First-principles data

PBE0-D3(BJ)//ωB97X-D3(BJ) gives the product complex of the gas-phase reaction Al(CH3CH(CH3)O)(CH3)2 + Si(OOH)(OSiH3)3 → Al(OOSi(OSiH3)3)(CH3)2 + CH3CH(CH3)OH (singlet; second reactant: a molecular model of a hydroperoxide; surface modeled: silica) (remark: not checked against measurements) an enthalpy at 298 K relative to the separated reactants of -126.8 kJ/mol.

PW6B95-D3(BJ)//ωB97X-D3(BJ) predicts that the reactant complex (RC) for the abstraction NbBr₅(g) + CH₃(g) → NbBr₄(g) + CH₃Br(g) (spin-1/2 state) (remark: not checked against measurements) has an enthalpy at 298 K relative to the separated reactants of -27.6 kJ/mol.